Formula, Case, Method, Remark, Bader charge of Hf (ground state) [e], "Bader charge of Hf (with the core hole, counting its charge) [e]"
"aminated monoclinic HfO2(001), with 3.8 bridging NH2 and 3.8 bridging OH per nm²", "surface Hf atom (bonded to 5 O, and to O of the adsorbate; 1.4 Å below the adsorbate-free surface's top heavy atom) beside reacted W(CO)6 (turned into C6H2NO6W (with NH2 from the slab, on Hf)), coverage 0.95 per nm²", r2SCAN on r2SCAN+rVV10 geometries, "the surface is metastable, as it has a lower form; other products may be lower", 2.58, 2.72